Calculated properties

According to rev-vdW-DF2, Ru(cyclo[CH2CHCHCHCHCH])(cymene) adsorbed on Ru(10-11) (cymene: p-cymene) (remark: this method missed its lab check) has a ΔEf (vs. Ru(s), CH4(g), H2(g)) of 11.05 eV. At the r2SCAN on r2SCAN+rVV10 geometries level, a free-standing (101) slab of polar orthorhombic (Pca21) Hf0.5Zr0.5O2 with 8 cation layers (polar axis c, Hf and Zr in alternate planes, with 3 H2O taken up on each face per 37 Å² cell) (remark: not checked against measurements) shows a ΔE_bulk of the parent phase relative to the m-phase (P21/c) of 54.6 meV per cation. According to r2SCAN+rVV10, polar orthorhombic (Pca21) HfO2 with Al on 6.25% of the cation sites and compensating vacancies on 1.56% of the O sites ((111) film at +1% biaxial strain, one quasi-random Hf30Al2O63 cell) has an average volume per cation of 33.15 Å³, an average polar anion displacement relative to the fluorite structure of 0.234 Å and a mean biaxial stress (tension positive) of 2.7 GPa. According to r2SCAN ΔSCF on r2SCAN+rVV10 geometries, a surface Al atom (bonded to 3 O, and to N of the adsorbate; 0.4 Å above the adsorbate-free surface's top heavy atom) beside reacted trisilylamine (split into H8NSi3 (on Al and O) and H (on Al)) on Al2O3(0001) (α phase, clean surface) (coverage 0.73 per nm²) (remark: its lab check passed, but had no case like this; other products may be lower) has an Al 2p3/2 chemical shift referenced to the substrate's own Al 2p3/2 line of -0.17 eV, an initial-state component of the Al 2p3/2 binding energy shift with respect to the substrate line of -0.38 eV and an Al 2p3/2 final-state shift vs. the substrate line of 0.21 eV. According to PBEsol on HSE06 geometries, the vacancy–vacancy complex (V_Zr–V_O) in monoclinic ZrO2 (charge -3, spin 1/2, on the O site with 3 Zr at a mean 2.09 Å, about C1 symmetry, nucleus: O with 4 Zr at 2.16 to 2.28 Å, 2.25 Å from the atom with the most spin) has a ¹⁷O hyperfine coupling (Axx + Ayy + Azz)/3 of -7.78 MHz, an electron–nuclear dipolar coupling constant T for ¹⁷O (A∥ = A_iso + 2T) of -1.72 MHz and a site spin magnetisation (Voronoi-cell integration) of 0.014 electrons. According to r2SCAN ΔSCF, the nearest metal to an H on metal at an O vacancy holding two H (charge 0) in amorphous mixed oxide of indium, gallium and zinc in the atomic proportions 2:1:1 (remark: not checked against measurements; a learned potential made the glass; some sites include a lasting rearrangement of the glass) has a mean Ga 2p core-level binding-energy shift over 4 Ga sites (relative to the Ga mean in the defect-free film) of -0.02 eV, a Ga 2p XPS binding-energy shift from the element's average in the defect-free film (lowest of 4 sites occupied by Ga) of -0.28 eV, an Eb(Ga 2p, highest of 4 Ga sites) − Eb(Ga 2p, defect-free film mean) of 0.28 eV, a Ga 2p XPS BE shift variability between sites where the probed atom is Ga (1 SD, n = 4) of 0.23 eV, a mean In 3d core-level binding-energy shift over 5 In sites (relative to the In mean in the defect-free film) of 0.29 eV and an In 3d XPS binding-energy shift from the element's average in the defect-free film (lowest of 5 sites occupied by In) of 0.11 eV. According to rev-vdW-DF2//r2SCAN+rVV10, the reaction N-H* + Hf(NEtMe)4 → N-Hf(NEtMe)3* + HNEtMe (first ligand exchange) on NH2/H-terminated Si(100)-(2×1), one of each per dimer, with all NH2 groups on the same side of the dimer row (1.18 nm² cell) (remark: r2SCAN+rVV10 missed its lab check on barriers; crowded by its periodic images) has an energy barrier measured from the adsorbed state of 0.39 eV, a transition-state energy relative to the separated reactants of -0.47 eV and an Ea,rev (from adsorbed products) of 0.50 eV. According to r2SCAN, the oxygen vacancy in an orthorhombic Hf0.5Zr0.5O2 capacitor with TiN(111) electrodes and 5.6 additional oxygen atoms per nm² (6.3 Å from the electrode's outer plane at interface 1, in the orthorhombic Hf0.5Zr0.5O2, at a site bonded to 2 Hf + 2 Zr, 6.3×10¹³ per cm²) (remark: one site in one model; the oxide holds a little charge at the Fermi level) has a q at EF of the electrode of -2 e. According to rev-vdW-DF2//r2SCAN+rVV10, the reaction [C4H9S]* + Hf(OiPr)4 → OiPr* + [C4H9S]Hf(OiPr)3* (Hf(OiPr)4 = tetraisopropoxohafnium) at a full inhibitor layer of butanethiol (bound by BuSH → C4H9S* + ½ H2; 6.1 per nm²) on clean Cu(111) (1.48 nm² cell) (remark: not checked against measurements; a higher saddle may lie on the way; a surface atom is drawn up, over an unknown barrier; an inhibitor lifts off the surface, over an unknown barrier; an unconfirmed saddle) has a transition-state energy relative to the separated reactants of 2.10 eV and a reaction barrier from the adsorbed state of 2.75 eV. According to DD-RSH-CAM, Hf on Mg's site in MgAl2O4 spinel [Fd-3m] (remark: spin-orbit coupling matters here, and is left out; less sure for a partly filled d or f shell; the host's gap may be too wide) has a (2+/+) thermodynamic transition level above the valence band edge of 7.26 eV, a (2+/+) thermodynamic transition level below the conduction band edge of 1.97 eV, a (+/0) thermodynamic transition level above the valence band edge of 8.16 eV and a (+/0) thermodynamic transition level below the conduction band edge of 1.08 eV. At the LAK on r2SCAN geometries level, an In atom (bonded to 5 O and 1 H; to 5 O without the defect; 2.03 Å from the defect) at interstitial H (charge -1; as H on metal; nearest metals In at 1.8 Å, In at 2.0 Å, Ga at 2.1 Å, In at 2.6 Å and In at 3.5 Å) in amorphous In-Ga-Zn oxide (In:Ga:Zn = 4:2:3) (remark: such values missed their lab check, which had only other elements; a learned potential made the glass; usually not the lowest form at this charge) shows a C_Q (e²qQ/h) of ¹¹⁵In of 140 MHz. At the PBEsol (partly with r2SCAN force constants) + T-matrix and Boltzmann transport level, a substitutional In impurity at the Be site (In_Be) in wurtzite BeO (charge -1, no free-carrier scattering, 1e20 defects/cm³, averaged over directions) (remark: the same calculation in r2SCAN missed its lab check on dopants that give free carriers; the defect's scattering is probably a little low; from a small supercell, whose images affect the defect strongly) shows a drop in κ_lat at T = 300 K of 71 % and a thermal resistivity increment ΔW (300 K) of 6.5 m K/kW. At the r2SCAN level, a Ga atom (bonded to 5 O; to 4 O without the defect; 3.69 Å from the defect) at an O vacancy holding two H (charge 0; as two H on metals; the missing O was bonded to 1 In, 1 Ga and 2 Zn; nearest metals Ga at 1.9 Å, Zn at 2.1 Å, Zn at 3.1 Å, In at 3.3 Å and In at 3.4 Å) in amorphous InGaZnO4 (cooled at 270 K/ps) (remark: such values missed their lab check; a learned potential made the glass; includes a lasting rearrangement of the glass) shows a ⁷¹Ga QCC (C_Q) of 11.1 MHz and a quadrupolar asymmetry parameter ηQ of 0.21. According to HISS, an N vacancy near the interface of SiO2 on GaN(1-100) (0.6 Å into the GaN from interface 2, at a site bonded to 3 Ga + 1 Si, Fermi level at the VBM of GaN, against N2 molecules) (remark: one site in one model; the defect moves or rebonds away from this site; includes a wider rearrangement of the stack; not converged with the cell's size; not checked against measurements) has a defect formation energy E_f for q = +3 of -2.72 eV and a defect formation energy E_f for q = +2 of -0.64 eV. At the B2GP-PLYP-D3(BJ)//ωB97X-D3(BJ) level, gaseous Se(NH2)2 (name: diamidoselenium) (remark: not checked against measurements) shows a vertical ionisation energy (VIE) of 8.85 eV and an adiabatic ionization energy of 7.98 eV. At the PBE0-D3(BJ) level, gaseous In(vinyl)Cl2 shows a d(In-C), centre to ligand of 2.108 Å, a d(In-Cl), centre to ligand of 2.317 Å, an intrinsic atomic orbital partial charge on the central indium of 0.99 e and a q(In) of the central atom from Bader analysis of 1.48 e.